Calculated properties

At the PBEsol on HSE06 geometries level, the B_C–Mg_C center in cubic diamond (C) (charge +1, spin 1, about C3v symmetry, nucleus: C with 4 C at 1.53 to 1.55 Å, 2.34 Å from the atom with the most spin, mean of 3 alike) shows an isotropic ¹³C hyperfine coupling constant of 9.87 MHz, a ¹³C anisotropic hyperfine parameter b (A∥ = a + 2b) of 2.33 MHz and a net unpaired spin inside the atomic Voronoi polyhedron of 0.034 electrons.

According to HSE06, Mg on Si's site next to interstitial C in 4H-SiC (P63mc) (4H polytype, charge -1, spin 1/2, on the quasi-cubic site of Si, about Cs symmetry, nucleus: C with 4 Si at 1.86 to 1.90 Å, 3.03 Å from the atom with the most spin, mean of 2 alike) has an isotropic ¹³C hyperfine coupling constant of 11.5 MHz, a ¹³C anisotropic hyperfine parameter b (A∥ = a + 2b) of 1.83 MHz, a net unpaired spin inside the atomic Voronoi polyhedron of 0.017 electrons, a site-projected net spin of s character (PAW sphere) of 0.002 electrons and a site-projected net spin of p character (PAW sphere) of 0.008 electrons.